{"compound": "cobalt platinum telluride (Co2PtTe4)", "space_group": "Fd-3m, No. 227", "system": "neutral Pt-site vacancy, 28-atom supercell", "method": "PBEsol+DMFT", "maximum PM-phase persistent d-shell moment [μ_B]": 0.071, "instantaneous d-shell moment (maximum over sites) [μ_B]": 1.335}
{"compound": "In2S2Se", "system": "atomically thin sheet", "method": "LAK", "valence band maximum below the vacuum level [eV]": 7.08}